Simulation summary

NiAu5Cu6 [Cmmm], neutral Au vacancy (site 2 of 3), 36-atom cell, from the pure elements by r2SCAN+rVV10+SOC (remark: doubtful: it includes the strain energy of another functional's geometry) => defect formation enthalpy ΔHf 1.87 eV
HfWSi [Pnma, no. 62], neutral tungsten vacancy defect, 24-atom cell, μi = μi(pure element) by optB88-vdW (remark: doubtful: it includes the strain energy of another functional's geometry) => defect formation enthalpy ΔHf 1.91 eV
BaPd3Ga4 [P4/mmm], neutral Ga vacancy, 32-atom cell, from the pure elements by optB88-vdW (remark: doubtful: it includes the strain energy of another functional's geometry) => defect formation enthalpy ΔHf 1.10 eV
Si2Te3 (silicon sesquitelluride), neutral silicon vacancy defect (4-fold site) in a sheet, in the silicon-rich limit, using a cell of 30 atoms by DFT-HSE06 (remark: doubtful: it includes the strain energy of another functional's geometry) => defect formation enthalpy ΔHf 0.44 eV